Simulation summary

revTPSS run on ZnSiCl6 (P-3) (remark: doubtful: it includes the strain energy of another functional's geometry) finished: energy relative to the R-3 order = -31.79 meV/atom
LDA run on GaAlO3 (R32), R32 order with 75% unlike pairs (remark: doubtful: it includes the strain energy of another functional's geometry) finished: energy relative to the R-3 order = 8.983 meV/atom
PBE run on CrMo2N3 (R32) (remark: doubtful: it includes the strain energy of another functional's geometry) finished: energy relative to the R-3 order = 8.462 meV/atom